monoclinic lead cadmium telluride (Pb$_{3}$CdTe$_{4}$) (space group C2/m) | DFT (PBEsol) (remark: doubtful: the gap is so narrow that the bands may be inverted) | m$_{h}$* (harmonic average over directions): 0.137 mₑ
monoclinic ordered Sn$_{0.5}$Ge$_{0.5}$S$_{0.75}$Te$_{0.25}$ (space group Pm), 2D sheet, 1 layer | DFT-LDA | m$_{h}$* (harmonic average over directions): 0.844 mₑ
rhombohedral ordered Zn$_{0.5}$Cd$_{0.5}$Ge$_{0.5}$Si$_{0.5}$O$_{3}$ (space group R3) | PBE+D3(BJ) (remark: doubtful) | m$_{h}$* (harmonic average over directions): 2.425 mₑ
Janus SnSSe (space group P3m1), sheet, 4 layers | PBE+D3(BJ) | m$_{h}$* (harmonic average over directions): 0.423 mₑ